DFT results

We ran r2SCAN on AlN (F-43m) (in shear on (111) along [11-2], other stresses relaxed) (remark: on a coarse k-mesh that may miss the band edges) and found that its E_g at the highest stress reached with r2SCAN is 3.69 eV. We ran r2SCAN on (101) cleavage of TiO2 (#136) (rutile-type structure, cut between atomic planes 0.97 Å apart, with O outermost on both sides) (remark: on a k-mesh that may miss the band edges) and found that its theoretical E_g (rigid opening δ = 1.05 Å) is 1.69 eV, its theoretical E_g (rigid opening δ = 1.4 Å) is 1.68 eV, its theoretical E_g (rigid opening δ = 1.9 Å) is 1.67 eV, its theoretical E_g (rigid opening δ = 2.6 Å) is 1.68 eV and its theoretical E_g (rigid opening δ = 3.6 Å) is 1.68 eV.